Computed values

According to HSE06, MgZnSnHgTe4 [C2] (remark: doubtful: it includes the strain energy of another functional's geometry) has an energy of mixing from MgZnHg2Te4 and MgZnSn2Te4 in the I-42m structure of 11.58 meV/atom.